Simulation summary

At the DFT-PBEsol level, Ru₂CoSn (space group #225) shows an atomic volume of 14 Å3/atom.
According to DFT-PBEsol, a (010)-oriented surface of Sc₂TiSiO₇ (space group #8) (thickness t = 8.7 Å) has an ionization energy of 6.4 eV.
According to rigid-ion Morse (force field), ZrSnSiGeO8 (space group Pmmm) has a Debye temperature from elastic constants of 682.5 K.
At the PET-OMat-S (machine-learned potential) level, Ge₅C₃ (space group #8) shows a K0 of 106 GPa.
At the DFT-PBEsol level, O substituting for N (site 3 of 4) in TaW2N3 (space group P-6m2) (5.56% O) shows a unit-cell parameter a of 2.880 Å, a lattice parameter c of 17.34 Å, an average distance from the dopant site to its 6 nearest neighbors of 2.327 Å and a relative change in volume per atom of 0.882 %.
According to MACE-MPA-0 (machine-learned potential), Hf8BN3O4 (space group R-3m) has an atomic volume of 12 Å3/atom.
According to DFT-PBE, a (112̄0)-oriented surface of ordered Mg₀.₅Cd₀.₅S (space group #156) (thickness t = 4.1 Å) has an ionization energy of 6.4 eV.
At the LDA (VWN) level, a (110)-oriented surface of CoPt₂Ni (space group #47) (thickness t = 8.6 Å) shows a density of states within about 0.2 eV of the Fermi energy of 1.264 states/eV per atom, a spin polarisation near the Fermi level of -49.63 % and a maximum local spin moment of 1.941 μB.
At the DFT-PBEsol level, a (110)-oriented surface of LiMg₂Ag (space group #225) (thickness t = 4.7 Å) shows a work function of 3.6 eV.
According to DFT-PBE, the (100) surface of HfO2 (space group Pca21) (5.3 Å film) has a mean NN distance of 2.005 Å, a geometric slab thickness excluding atomic radii of 4.559 Å and a shortest nearest-neighbor distance of 1.989 Å.
At the rev-vdW-DF2 level, a sheet of 3R-MoTe2 (space group R3m) (4 layers) shows a mean NN distance of 2.738 Å, a thickness excluding van der Waals radii of 24.87 Å and a mean spacing of neighbouring layers of 7.081 Å.
At the PBE+D3(BJ) level, a sheet of ordered WSe₀.₂₅S₁.₇₅ (space group #160) (layer count 1) shows a theoretical direct gap Eg,dir of 1.864 eV.
At the DFT-r2SCAN level, the point defect Hg_Al (next to 6 Al and 8 Ru) in Ru₂Al₃ (space group #139) (sublattice concentration 1/15) (remark: doubtful) shows a ΔE_sub of 3.2 eV.
At the DFT (LDA) level, Sc₂InN₃ (space group #12) shows an enthalpy of formation of -1.5 eV/atom.
According to DFT-r2SCAN, the (11-20) surface of Hf2CN (space group R-3m) (8.0 Å film) has a theoretical band gap of 0.0 eV.
According to DFT-r2SCAN, a (101̄1)-oriented surface of W₆Cr₇ (space group #166) (thickness t = 12.4 Å) (remark: doubtful: it includes the strain energy of another functional's geometry) has a specific surface energy of 3.6 J/m2.
At the DFT-PBE level, rutile CrO2 (space group P42/mnm) shows a density of states within about 0.2 eV of the Fermi energy of 0.240 states/eV per atom, a spin polarisation near the Fermi level of 100 % and a maximum local spin moment of 2.108 μB.
At the DFT-PBEsol level, the (10-10) surface of NiCdSn2 (space group P-3m1) (14.6 Å film) shows a density of states within about 0.2 eV of the Fermi energy of 0.467 states/eV per atom.
At the r2SCAN+rVV10 level, the point defect Va_Cl× in rhombohedral CrCl₃ (space group #148) (32-site supercell) shows a total magnetic moment per cell of 25 μB and a maximum local spin moment of 3.328 μB.
According to DFT-PBEsol, a (112̄0)-oriented surface of WC-type MoN (space group #187) (thickness t = 8.5 Å) has a specific surface energy of 2.3 J/m2.
At the DFT-PBE level, the point defect Ptᵢ× in CdPtF₆ (space group #148) (32-atom simulation cell, with respect to the elemental phases) shows a defect formation energy of 3.0 eV.
At the DFT-PBEsol level, TaMoCo₂ (space group #47) shows an enthalpy of formation of -0.1 eV/atom.
According to HSEsol, the point defect Va_S× (site 2 of 2) in AlInGa₂S₆ (space group #146) (30-site supercell) (remark: doubtful) has a theoretical largest spacing between adjacent energy levels near the Fermi level of 1.776 eV and a theoretical E_gap (HOMO-LUMO) of 1.776 eV.
At the DFT-r2SCAN level, the point defect As_O in α-Ga₂O₃ (doped with 8.33% arsenic) shows a total magnetic moment per cell of 1 μB and a maximum local spin moment of 0.365 μB.
According to DFT-HSE06, a (112̄0)-oriented surface of ScAgS₂ (space group #160) (thickness t = 7.4 Å) has an EA of 3.5 eV.
At the DFT-PBEsol level, a neutral Hf-on-Sn antisite in SnHfO4 (space group Cmmm) (24-atom cell) shows an average outward movement of the atoms coordinating the defect site of 0.001 Å and a maximum host-atom displacement Δr_max of 0.007 Å.
At the DFT-PBEsol level, a (0001)-oriented surface of Fe₂O₃ (space group #167) (thickness t = 8.9 Å) shows a theoretical band gap of 0.0 eV. In experiments on bulk Fe2O3 (hematite, R-3c), the band gap is 2.2 eV (direct).
At the DFT-PBE level, the point defect Va_Ni× in Co₂NiSi₆ (space group #164) (36-atom simulation cell, with respect to the elemental phases) shows a defect formation energy of 2.5 eV.
According to DFT-PBEsol, the point defect Sb_Pb in rock salt PbTe (sublattice concentration 1/16) (remark: doubtful) has a ΔE_sub of 1.0 eV.
According to DFT (LDA), the point defect Va_Ge× in Zn₂SnGeO₆ (space group #146) (40-site supercell) has an average outward movement of the atoms coordinating the defect site of 0.223 Å and a maximum host-atom displacement Δr_max of 0.289 Å.
According to PBE+D3(BJ), a sheet of BiSb₃Te₆ (space group #6) (2-layer) has an EA of 4.3 eV.
At the DFT-PBE level, a (100)-oriented surface of AuSn₂Sb₂ (space group #41) (thickness t = 6.6 Å) shows a theoretical band gap of 0.0 eV.